Q: What does DFT (PBE) give for a 2D sheet of Ti2S3Se (-2% uniaxial strain along the shortest lattice vector)?
A: The energy relative to the unstrained cell is 3.407 meV/atom and the uniaxial stress, positive in tension is -1.533 N/m.

Task: estimate the DFT (PBE) result for In4GaSb5 (space group Cm) (+2.4% biaxial strain in the (001) plane) (remark: doubtful).
Answer: energy relative to the unstrained cell 7.826 meV/atom

Task: estimate the SevenNet-0 (machine-learned potential) result for HfNiSi (space group F-43m) (-1.5% biaxial strain in the (001) plane).
Answer: energy relative to the unstrained cell 5.271 meV/atom and mean in-plane stress, positive in tension -3.504 GPa

Task: estimate the rigid-ion Morse (force field) result for SnGe2SiO8 (space group C2/m, #12) (under biaxial strain of -0.5% in the (001) plane).
Answer: energy relative to the unstrained cell 0.750 meV/atom and mean in-plane stress, positive in tension -2.482 GPa